Computed values

According to r2SCAN, the 237Np Mössbauer effect in cubic Rb4CdNp3O12 (space group Im-3m) has a δ(Np) relative to NpAl2 of -59 mm/s.
According to r2SCAN, the 237Np Mössbauer effect in orthorhombic Mg2PaNpO8 (space group Cmmm) has a δ(Np) relative to NpAl2 of -80 mm/s.
According to r2SCAN, the 237Np Mössbauer spectrum of Tl2HgNpBr8 (space group P2/m) has a δ(Np) relative to NpAl2 of -1 mm/s.
At the r2SCAN+rVV10 level, the 237Np Mössbauer effect in tetragonal Rb2BaNp2S7 (space group I4/mmm) shows a δ(Np) relative to NpAl2 of -22 mm/s.